DFT results

- diamond-structure Si (Fd-3m) in which Al replaces 1.56% of the atoms (N_Al = 7.7×10²⁰ cm⁻³), periodic neutral impurities, r2SCAN lattice of the undoped host, spin-orbit coupling neglected: r2SCAN (remark: not checked against measurements) VBM energy of the doped crystal relative to the pristine VBM, after alignment at the host cores 0.122 eV, VBM spectral weight 94 %, atom-projected weight of Al at the valence band edge EV 3.2 %, CBM energy of the doped crystal relative to the pristine CBM, after alignment at the host cores 0.054 eV, fraction of spectral weight preserved at the conduction band edge 99 %, Al character at the bottom of the conduction band 0.9 %
- ZnO (P63mc) with H on 6.25% of the O sites (2.6×10²¹ cm⁻³), periodic array of neutral dopants, at the undoped r2SCAN lattice, site symmetry 3m, no spin-orbit coupling: r2SCAN (remark: not checked against measurements; another form is close in energy, and other methods may prefer it) VBM energy of the doped crystal relative to the pristine VBM, after alignment at the host cores -0.048 eV, VBM spectral weight 77 %, atom-projected weight of H at the valence band edge EV 0.0 %, CBM energy of the doped crystal relative to the pristine CBM, after alignment at the host cores 0.370 eV, fraction of spectral weight preserved at the conduction band edge 90 %, H character at the bottom of the conduction band 4.5 %